Computed values

InSc3S6 [R3, No. 146], As substituting for S (site 2 of 2), with 16.7% arsenic by DFT (LDA) (remark: doubtful: the moment doesn't fit the electron count, so bands are partly filled on this k-mesh) -> net magnetic moment of the simulation cell (spin only) 0.757 μ_B, largest on-site spin moment 0.505 μ_B
Al2Ti6N [Fm-3m, No. 225], neutral Al vacancy, cell size N_atoms = 36 by DFT-r2SCAN -> average displacement of first-nearest-neighbor atoms away from the defect site 0.063 Å, largest host-atom relaxation distance 0.064 Å
(100)-oriented Pd7Nb surface [I4/mmm, No. 139], 7.8 Å thick film by r2SCAN+SOC -> average DOS within approximately ±0.2 eV of the Fermi level 0.591 states/eV per atom
Ti3Si2 [P4/mbm], Mn substituting for Ti (4-fold site), 1 in 18 by DFT-r2SCAN -> lattice parameter a 6.652 Å, unit-cell parameter c 3.398 Å, average distance from the dopant site to its 4 nearest neighbors 2.611 Å, change in cell volume per atom -0.592 %
AuRb3Br2 [Immm, No. 71] by MACE-MPA-0 (machine-learned potential) -> average volume per atom 42.3 Å3/atom
ZnPtBa [P6_3/mmc, No. 194], neutral antisite Zn on the Pt sublattice, 36-atom supercell, elemental reference states by r2SCAN+SOC (remark: doubtful: it includes the strain energy of another functional's geometry) -> formation enthalpy 1.62 eV
CaMg4Ir [Pmma], neutral Ir vacancy, 24-atom cell by DFT-PBEsol -> average DOS within approximately ±0.4 eV of the Fermi level 0.546 states/eV per atom
CoNi2Cu2Al5 [P4mm], (110) surface, 8.2 Å film by DFT-PBEsol -> surface formation energy 1.59 J/m^2
CdCaI4 [C2/m, No. 12] by DFT (LDA) (remark: doubtful) -> orientationally averaged effective hole mass (harmonic average) 0.765 m_e
CuPt3 [R-3m, No. 166] by optPBE-vdW -> average DOS within approximately ±0.2 eV of the Fermi level 1.216 states/eV per atom, average Fermi velocity 3.995 10⁵ m/s
PtHf3Se8 [C2/m, No. 12], neutral Se vacancy (site 3 of 4), cell size N_atoms = 36 by SOGGA -> calculated widest band gap in the vicinity of the Fermi level 0.383 eV, calculated HOMO-LUMO energy gap ΔE_HL 0.000 eV
(100)-oriented ZnNa2PH surface [P2_1/m, No. 11], 6.0 Å thick film by DFT-PBEsol -> surface formation energy 0.29 J/m^2